DFT results

| Formula | Symmetry | Case | Method | Remark | Cleavage energy [J/m²] |
|---|---|---|---|---|---|
| rhombohedral Bi$_{2}$Se$_{3}$ | - | free-standing 2D crystal, layer count 2 | PET-OMAD-S+D3(BJ) (machine-learned potential) | - | 0.65 |
| Bi$_{2}$OS$_{2}$ | P4/nmm | free-standing 2D crystal, layer count 2 | PET-OMat-S+D3(BJ) (machine-learned potential) | - | 0.68 |
| Ga2TeSe | P-3m1 | sheet, 2 layers | PET-OMAD-S+D3(BJ) (machine-learned potential) | - | 0.56 |
| SnGeS$_{2}$ | Pmc2$_{1}$ | free-standing 2D crystal, layer count 5 | rVV10 | - | 0.63 |
| MoSSe | P-3m1 | free-standing 2D crystal, layer count 2 | PET-OMat-S+D3(BJ) (machine-learned potential) | - | 0.52 |
| SnPtS$_{4}$ | C2/m | free-standing 2D crystal, layer count 4 | PET-MAD-S 1.6+D3(BJ) (machine-learned potential) | - | 0.36 |
| α-GeS | - | free-standing 2D crystal, 1 monolayer | rev-vdW-DF2 | - | 0.50 |
| CuI | P3m1 | free-standing 2D crystal, layer count 2 | PBE+D3 | - | 0.32 |
| beta-H$_{2}$CdO$_{2}$ | - | free-standing 2D crystal, layer count 2 | PBE+D3(BJ) | - | 0.54 |
| CdCl$_{2}$ | R-3m | free-standing 2D crystal, layer count 3 | PET-OMat-S+D3(BJ) (machine-learned potential) | - | 0.20 |
| In$_{6}$Se$_{3}$Te$_{2}$S | Cm | free-standing 2D crystal, layer count 2 | PET-OMat-S (machine-learned potential) | doubtful: it includes the strain energy of another functional's geometry | -0.05 |
| Sb2Se3 | Pnma | sheet, 1 layer | SevenNet-l3i5+D3(BJ) (machine-learned potential) | - | 0.54 |
| SnCuO$_{2}$ | P4mm | free-standing 2D crystal, layer count 2 | LDA | - | 0.24 |
| PbSnS2 | Amm2 | sheet, 2 layers | r²SCAN+rVV10 | - | 0.59 |
| GaSe | P-6m2 | free-standing 2D crystal, layer count 2 | PET-MAD-S 1.6+D3(BJ) (machine-learned potential) | - | 0.32 |
| GaS | P-6m2 | sheet, 2 layers | LDA | - | 0.17 |
| NbSnS$_{2}$Se$_{2}$ | Cm | free-standing 2D crystal, layer count 2 | rev-vdW-DF2 | - | 0.39 |
| AlOCl | Pmmn | free-standing 2D crystal, layer count 3 | PET-OMAD-S+D3(BJ) (machine-learned potential) | - | 0.31 |
| HfSeS | Cm | sheet, 2 layers | MACE-MPA-0+D3(BJ) (machine-learned potential) | - | 0.45 |
| Sb$_{2}$S$_{3}$ | C2/m | free-standing 2D crystal, layer count 2 | PBE+D3(BJ) | - | 0.31 |
| Fe$_{2}$SSe | P4mm | free-standing 2D crystal, layer count 3 | rev-vdW-DF2 | doubtful | 0.41 |
| Sn$_{2}$S$_{3}$Se | Cm | free-standing 2D crystal, 1 monolayer | PET-MAD-S 1.6+D3(BJ) (machine-learned potential) | - | 0.30 |
| BiSb$_{5}$Te$_{9}$ | Cm | free-standing 2D crystal, layer count 2 | PBE+D3(BJ) | - | 0.46 |
| SnGeS2Se2 | Pm | sheet, 3 layers | PET-OMat-S+D3(BJ) (machine-learned potential) | - | 0.37 |